According to Stillinger-Weber (force field), HgZn2S3 (P3m1) (remark: without LO-TO splitting) has a highest Γ-point phonon frequency of 458 cm⁻¹.

At the MACE-MPA-0 (machine-learned potential) level, Sr2ScNbO6 (Amm2, orthorhombic) shows a wavenumber of the lowest-lying optical phonon at the Brillouin zone centre (negative if imaginary) of 53.13 cm⁻¹.

At the PBE+U level, LiBa5V4O15 (P1, triclinic) shows a maximum local spin moment of 1.010 μB.

As measured, Fe (Im-3m) has an ordered moment of 2.2 μB (for Fe, polarized neutron diffraction). At the PBE level, bcc Fe (Im-3m) shows a D(E_F) of 0.947 states/eV per atom, a ⟨v_F⟩ of 4.176 10⁵ m/s, a degree of spin polarisation around E_F of 48.75 % and a maximum local spin moment of 2.190 μB.